Compound  Case  Theory  Remark  Intrinsic-atomic-orbital (IAO) charge of N (ground state) [e]
amorphous InGaZnO4 capped with amorphous SiO2 (model no. 2)  added N atom (bonded to 1 Si at 1.71 Å and 1 In at 2.10 Å with an angle of 122°; 1.8 Å into the amorphous SiO2 from the interface) at an O vacancy with added N (charge 0; spin moment 1 μB; 1.8 Å into the amorphous SiO2 from the interface) in a stack  HSE06 hybrid DFT  one small model of the interface  -0.78
polar-oriented Al0.25Ga0.75N with Si3N4 overlayers  N atom (bonded to 1 H at 1.01 Å and 3 Ga at 1.95 to 1.96 Å; bonded to the added H; 4.0 Å into the Al0.25Ga0.75N from the interface at the metal face (0001) of Al0.25Ga0.75N) at interstitial H (charge +1; 3.9 Å into the Al0.25Ga0.75N from the interface at the metal face (0001) of Al0.25Ga0.75N) in a stack  HSE06 hybrid DFT  one small model of the interface  -0.80
pseudomorphic Al0.25Ga0.75N on GaN(0001)  N atom (bonded to 1 Al at 1.90 Å and 3 Ga at 1.95 to 2.00 Å; 3.1 Å from the defect's centre; 1.6 Å into the Al0.25Ga0.75N from the interface at the N face (000-1) of GaN) at an N vacancy (charge 0; spin moment 1 μB; 1.6 Å into the Al0.25Ga0.75N from the interface at the N face (000-1) of GaN) in a stack  HSE06 hybrid DFT  one small model of the interface; the alloy is an ordered stand-in  -0.89
Al2O3 on (0001) GaN  N atom (bonded to 4 Ga at 1.87 to 1.97 Å; 3.1 Å from the defect's centre; 1.7 Å into the GaN from the interface at the Ga face (0001) of GaN) at an N vacancy with added F (charge +2; 1.3 Å into the GaN from the interface at the Ga face (0001) of GaN) in a stack  HSE06 hybrid DFT  one small model of the interface; the glass has partly ordered  -0.87